## cubic Li2CdGe in Fm-3m
r²SCAN results
V/N: 16.2 Å³/atom